DFT results

DFT-HSE06 run on orthorhombic SrMgO2 [Pnma] finished: E_form = -2.7 eV atom⁻¹
r²SCAN+rVV10 run on monoclinic Na2LaCu2Te4 [C2/m] finished: E_form = -0.9 eV atom⁻¹
r²SCAN+rVV10 run on Cu2InO4 [I41/a] finished: E_form = -1.2 eV atom⁻¹
r²SCAN+rVV10 run on La3GaSe2 [Fddd] finished: E_form = -1.7 eV atom⁻¹
DFT-r2SCAN run on monoclinic In3AsO7 [P21/m] finished: E_form = -1.7 eV atom⁻¹
HSE06+D3 run on Cd4TeS3 [R3m] finished: E_form = -0.6 eV atom⁻¹
DFT-r2SCAN run on LaIrGeO [P4/nmm] finished: E_form = -2.0 eV atom⁻¹
DFT-r2SCAN run on monoclinic Sr16Hg16Cd32O [C2/m], non-spin-polarized finished: E_form = -0.4 eV atom⁻¹
DFT-HSE06 run on LiLuF4 [I41/a] finished: E_form = -3.9 eV atom⁻¹
DFT-r2SCAN run on monoclinic Pd13Ga2 [C2/m] finished: E_form = -0.3 eV atom⁻¹
r²SCAN+rVV10 run on cubic YSc3O6 [Ia-3] finished: E_form = -3.9 eV atom⁻¹
DFT-HSE06 run on Na2Sm2Ti3O10 [I4/mmm] finished: E_form = -3.1 eV atom⁻¹
DFT-r2SCAN run on rhombohedral TlBiO3 [R-3] finished: E_form = -0.9 eV atom⁻¹
r²SCAN+rVV10 run on ilmenite-type MgGeO3 [R-3] finished: E_form = -2.4 eV atom⁻¹ [expt.: MgGeO3 (phase not stated): formation enthalpy -1208.3 kJ/mol, or -2.5046 eV/atom (298 K)]
r²SCAN+rVV10 run on monoclinic PdSO3 [P21/m] finished: E_form = -1.0 eV atom⁻¹
r²SCAN+rVV10 run on orthorhombic KPbBi [Imm2] finished: E_form = -0.4 eV atom⁻¹
r²SCAN+rVV10 run on tetragonal Mg2Ag6Ga [P42/mnm] finished: E_form = -0.1 eV atom⁻¹
r²SCAN+rVV10 run on orthorhombic GaO [Imm2] finished: E_form = -1.8 eV atom⁻¹
r²SCAN+rVV10 run on rhombohedral Na3SmCl6 [R3] finished: E_form = -2.4 eV atom⁻¹
DFT-r2SCAN run on tetragonal V6MnGa [P4/mmm] finished: E_form = -0.1 eV atom⁻¹
r²SCAN+rVV10 run on monoclinic BiP5 [P21/m] finished: E_form = 0.0 eV atom⁻¹
DFT-PBEsol run on GaTi15O32 [P-4m2] finished: E_form = -3.0 eV atom⁻¹
DFT-r2SCAN run on Ca2Sn3O8 [C2/m] finished: E_form = -2.3 eV atom⁻¹
DFT-r2SCAN run on Zr7NbN8 [Fm-3m] finished: E_form = -1.8 eV atom⁻¹
DFT-r2SCAN run on BaMg2O3 [Immm] finished: E_form = -2.9 eV atom⁻¹
r²SCAN+rVV10 run on tetragonal Ti2WGa [P4/mmm] finished: E_form = -0.4 eV atom⁻¹
DFT-r2SCAN run on tetragonal MgFeSn4 [I4/mcm] finished: E_form = 0.1 eV atom⁻¹
HSEsol run on tetragonal InAsS4 [I-4] finished: E_form = -0.3 eV atom⁻¹
DFT-r2SCAN run on rhombohedral Mg16B144PN15 [R3m] finished: E_form = -0.4 eV atom⁻¹
DFT-r2SCAN run on rhombohedral Ti2F [R-3m] finished: E_form = -1.3 eV atom⁻¹
rev-vdW-DF2 run on cubic (SF6)7(SeF6) [Im-3m] finished: E_form = -1.8 eV atom⁻¹
optB86b-vdW run on TiNbS4 [C2/m] finished: E_form = -1.3 eV atom⁻¹